DFT results

Crystal & Space group & Theory & Remark & Energy of mixing from CaLaGeSn and BaLaGeSn in the Amm2 structure [meV/atom] \\
\hline
Ba2CaLa3Ge3Sn3 & C2 & hybrid DFT (HSE06) & doubtful: it includes the strain energy of another functional's geometry & 14.80 \\